| Compound | Case | Method | Remark | C_Q (e²qQ/h) of ¹⁷O [MHz] | Electric-field-gradient (EFG) asymmetry η |
|---|---|---|---|---|---|
| amorphous InGaZnO4 | O atom (bonded to 2 In and 1 Ga; 1.52 Å from the defect) at interstitial H (charge +1; as a hydroxyl; nearest metals Ga at 2.5 Å, In at 2.6 Å, In at 2.7 Å, In at 2.9 Å and Ga at 2.9 Å) | r2SCAN meta-GGA | such values missed their lab check; a learned potential made the glass; includes a lasting rearrangement of the glass | -2.66 | 0.73 |